Computed values

According to r²SCAN, CdSiN2 (Pna21) has an incompressibility of 191 GPa. According to r²SCAN+rVV10, the (2 0 1̄) surface of AlSb₁₅Br₄₈ (No. 8) has a surface energy γ of 0.15 J m⁻². According to r²SCAN, PoO₂ (No. 225) has a D_calc of 9.87 g/cc, an energy above the convex hull of competing phases of 73 meV per atom and an E_coh of 3.63 eV atom⁻¹. In experiments on PoO2 (Fm-3m), the density is 8.9 g/cm³ (cubic, 298 K). At the r²SCAN level, ordered Sc₃.₅In₁.₅N (No. 139) shows an incompressibility of 92 GPa.